{"compound": "tetragonal lithium cadmium gallium sulfide LiCd2GaS4", "space_group": "I-42m", "system": "(001) plane strained biaxially by +3%", "method": "HSE06", "calculated smallest direct gap [eV]": 2.990, "energy relative to the unstrained cell [meV/atom]": 5.865, "mean in-plane stress, positive in tension [GPa]": 1.343}